Computed values

Pd at the Σ3 (111)[1-10] symmetric tilt grain boundary of bcc Mo, Mo substitutional site, 1.9 Å off the boundary plane, 1 solute/0.69 nm² by DFT (r2SCAN) (remark: this method missed its lab check) → energy change on moving the solute from a substitutional site in bulk Mo to the segregation site -0.66 eV